Simulation summary

Ti₃HfO₈ [Cmmm], +4.5% biaxial strain in the (010) plane by PET-OMat-S (machine-learned potential) => total energy per atom referenced to zero strain 72.24 meV per atom, mean in-plane stress σ_∥ (positive = tensile) 20.82 GPa
orthorhombic TiBaO₃, +1.2% biaxial strain in the (001) plane by PBEsol => total energy per atom referenced to zero strain 3.614 meV per atom, mean in-plane stress σ_∥ (positive = tensile) 3.940 GPa